According to r2SCAN+D3(BJ), TaVCSe2 (space group P3m1) (on the lattice of TaNbCSe2) has a mean nearest-neighbor separation of 2.343 angstrom and a ⟨d_NN⟩ (V site, 3-fold coordination) of 2.176 angstrom.

According to r2SCAN meta-GGA, hexagonal ZnSe (+1.8% shear strain between [11-20] and [1-100]) has a mean nearest-neighbor separation of 2.449 angstrom, a min. Se–1NN distance of 2.449 angstrom and a largest Se–ligand distance in the first coordination shell of 2.457 angstrom.

According to HSE06+D3, CaO4Br2 (space group Ccce) (on the lattice of SrO4Br2) has a mean nearest-neighbor separation of 1.838 angstrom and a ⟨d_NN⟩ (Ca site, 8-fold coordination) of 2.561 angstrom.

According to HSE06 hybrid DFT, Cd3HgSe4 (space group R3m) (on the lattice of Cd3HgS4) has a mean nearest-neighbor separation of 2.551 angstrom and a ⟨d_NN⟩ (Se site, 4-fold coordination) of 2.553 angstrom.

At the r2SCAN meta-GGA level, YAuP2 (space group I-4m2) (on the lattice of YNiP2) shows a mean nearest-neighbor separation of 2.322 angstrom and a ⟨d_NN⟩ (Au site, 4-fold coordination) of 2.280 angstrom.

According to r2SCAN meta-GGA, GaSi5 (space group P-6m2) (on the lattice of GaAl5) has a mean nearest-neighbor separation of 2.746 angstrom and a ⟨d_NN⟩ (Si site, 12-fold coordination) of 2.821 angstrom.

According to r2SCAN meta-GGA, HfAu2 (space group I4/mmm) (on the lattice of TiAu2) has a mean nearest-neighbor separation of 2.812 angstrom and a ⟨d_NN⟩ (Hf site, 10-fold coordination) of 2.829 angstrom.

According to r2SCAN meta-GGA, Nb2B3 (space group Imm2) (on the lattice of W2B3) has a mean nearest-neighbor separation of 1.961 angstrom and an average distance from the Nb site to the atoms in its nearest-neighbour shell of 2.327 angstrom.

According to r2SCAN meta-GGA, Ba2PtH4 (space group I4/mmm) (on the lattice of Sr2PtH4) has a mean nearest-neighbor separation of 2.129 angstrom and a ⟨d_NN⟩ (Ba site, 8-fold coordination) of 2.605 angstrom.

At the r2SCAN meta-GGA level, CoCuAg8 (space group Cmmm) (on the lattice of CoCuPt8) shows a mean nearest-neighbor separation of 2.676 angstrom and a ⟨d_NN⟩ (Ag site, 12-fold coordination) of 2.764 angstrom.

According to r2SCAN meta-GGA, BeZnSnSiP4 (space group I-4) (on the lattice of BeCdSnSiP4) has a mean nearest-neighbor separation of 2.336 angstrom and a ⟨d_NN⟩ (Zn site, 4-fold coordination) of 2.398 angstrom.

At the r2SCAN meta-GGA level, Hg2Zn3Se2Te3 (space group R3m) (on the lattice of Cd2Zn3Se2Te3) shows a mean nearest-neighbor separation of 2.588 angstrom and a ⟨d_NN⟩ (Hg site, 4-fold coordination) of 2.745 angstrom.

According to HSE06 hybrid DFT, Sc2O3 (space group P63/mmc) (on the lattice of In2O3) has a mean nearest-neighbor separation of 2.121 angstrom and an average distance from the Sc site to the atoms in its nearest-neighbour shell of 2.171 angstrom.

According to DFT (PBEsol), FeTe (space group P63/mmc) (on the lattice of PdTe) has a mean nearest-neighbor separation of 2.781 angstrom and a ⟨d_NN⟩ (Fe site, 8-fold coordination) of 2.787 angstrom.

According to r2SCAN meta-GGA, TiSSe (space group Pnma) (on the lattice of ZrSSe) has a mean nearest-neighbor separation of 2.551 angstrom and a ⟨d_NN⟩ (Ti site, 7-fold coordination) of 2.680 angstrom.

According to DFT (PBEsol), Nb2GeSn (space group R-3m) (on the lattice of Pb2GeSn) has a mean nearest-neighbor separation of 2.558 angstrom and a ⟨d_NN⟩ (Nb site, 4-fold coordination) of 2.674 angstrom.

At the r2SCAN meta-GGA level, Ti2InGa (space group P4/mmm) (on the lattice of Ti2InAl) shows a mean nearest-neighbor separation of 2.810 angstrom and a ⟨d_NN⟩ (Ga site, 12-fold coordination) of 2.819 angstrom.

According to r2SCAN meta-GGA, TaVIr2 (space group I-4m2) (on the lattice of TaCoIr2) has a mean nearest-neighbor separation of 2.688 angstrom and a ⟨d_NN⟩ (V site, 12-fold coordination) of 2.704 angstrom.

According to r2SCAN meta-GGA, YSc2InN4 (space group Cmmm) (+1% biaxial strain in the (001) plane, other dimensions held) has a mean nearest-neighbor separation of 2.327 angstrom, a min. Sc–1NN distance of 2.331 angstrom and a largest Sc–ligand distance in the first coordination shell of 2.368 angstrom.

According to r2SCAN meta-GGA, TiGeSi (space group Cmmm) (on the lattice of WGeSi) has a mean nearest-neighbor separation of 2.628 angstrom and a ⟨d_NN⟩ (Ti site, 10-fold coordination) of 2.666 angstrom.

At the r2SCAN meta-GGA level, BaCdBiF (space group P4/nmm) (on the lattice of BaMgBiF) shows a mean nearest-neighbor separation of 2.850 angstrom and a ⟨d_NN⟩ (Cd site, 8-fold coordination) of 3.153 angstrom.

According to r2SCAN meta-GGA, Al2AsSb (space group P3m1) (+1% biaxial strain in the (0001) plane, other dimensions held) has a mean nearest-neighbor separation of 2.536 angstrom, a min. Al–1NN distance of 2.481 angstrom and a largest Al–ligand distance in the first coordination shell of 2.684 angstrom.

At the r2SCAN meta-GGA level, Cs2ThAu2Se4 (space group C2/m) (on the lattice of Rb2ThAu2Se4) shows a mean nearest-neighbor separation of 2.815 angstrom and a ⟨d_NN⟩ (Cs site, 11-fold coordination) of 3.748 angstrom.

At the r2SCAN meta-GGA level, Pt2SiGe3 (space group P3m1) (on the lattice of Sn2SiGe3) (remark: doubtful: a control may not isolate what it is meant to, or may not be quite as described) shows a mean nearest-neighbor separation of 2.453 angstrom and a ⟨d_NN⟩ (Pt site, 4-fold coordination) of 2.496 angstrom.

According to r2SCAN meta-GGA, KLiBe2As2 (space group P-3m1) (on the lattice of KLiBe2P2) has a mean nearest-neighbor separation of 2.427 angstrom and a ⟨d_NN⟩ (As site, 3-fold coordination) of 2.129 angstrom.

At the HSE06 hybrid DFT level, Sr3Ti2GeO9 (space group P-3m1) (on the lattice of Sr3Ti2SnO9) shows a mean nearest-neighbor separation of 2.124 angstrom and a ⟨d_NN⟩ (Ge site, 6-fold coordination) of 1.942 angstrom.

At the r2SCAN meta-GGA level, TaNbMo6 (space group P4/mmm) (+2% biaxial strain in the (100) plane, other dimensions held) shows a mean nearest-neighbor separation of 2.775 angstrom, a min. Nb–1NN distance of 2.776 angstrom and a largest Nb–ligand distance in the first coordination shell of 2.809 angstrom.

According to r2SCAN meta-GGA, Zr2CN (space group P63/mmc) (on the lattice of Nb2CN) has a mean nearest-neighbor separation of 2.223 angstrom and a ⟨d_NN⟩ (Zr site, 6-fold coordination) of 2.239 angstrom.

At the r2SCAN meta-GGA level, InGaScP3 (space group P63mc) (on the lattice of InGaAlP3) shows a mean nearest-neighbor separation of 2.397 angstrom and a ⟨d_NN⟩ (Sc site, 4-fold coordination) of 2.475 angstrom.

At the r2SCAN meta-GGA level, AlScIrPt (space group F-43m) (on the lattice of MgScIrPt) shows a mean nearest-neighbor separation of 2.751 angstrom and a ⟨d_NN⟩ (Al site, 8-fold coordination) of 2.751 angstrom.

At the HSE06 hybrid DFT level, SrCaAg4S4 (space group C2/m) (on the lattice of BaCaAg4S4) shows a mean nearest-neighbor separation of 2.732 angstrom and a ⟨d_NN⟩ (Sr site, 6-fold coordination) of 3.010 angstrom.

According to r2SCAN meta-GGA, Si3C (space group R3m) (at 7.5 GPa) has a mean nearest-neighbor separation of 1.987 angstrom, a min. Si–1NN distance of 1.883 angstrom and a largest Si–ligand distance in the first coordination shell of 2.304 angstrom.